First-principles data

Crystal & System & Theory & Remark & Result \\
\hline
interstitial H near the interface of HfO2/SiO2 on Si(110) & 1.2 Å into the Si from interface 1, the upper (110) face of Si against SiO2, bonded to 1 O at charge +1, bonded to 1 Si at charge -1 & HSE & one site in one model; a metastable level; its depth differs with its charge; this method missed its lab check; includes rebonding & charge transition level above the Si VBM for -1 → 0, at the fixed geometry of the initial charge state 0.22 eV; relaxation energy after the vertical transition from charge -1 to 0 0.76 eV; ΔQ (0/-1) 6.5 amu^½ Å \\
Si vacancy defect near the (001) Si/Si2N2O interface & 0.9 Å into the Si from interface 2, at a site bonded to 1 N + 1 O + 2 Si & HSE & one site in one model; a broken-symmetry spin state; this method missed its lab check & charge transition level above the Si VBM for +1 → 0, at the fixed geometry of the initial charge state 0.66 eV; relaxation energy after the vertical transition from charge +1 to 0 0.54 eV; ΔQ (+1/0) 3.1 amu^½ Å \\
H_i in the interfacial region of Al2O3 on Si(001) & 3.7 Å into the Si from interface 1, the upper (001) face of Si against Al2O3, bonded to 2 Si at charge +1, bonded to 1 Si at charge -1 & HSE & one site in one model; this method missed its lab check; includes rebonding & charge transition level above the Si VBM for -1 → 0, at the fixed geometry of the initial charge state 0.33 eV; relaxation energy after the vertical transition from charge -1 to 0 0.48 eV; ΔQ (0/-1) 5.8 amu^½ Å \\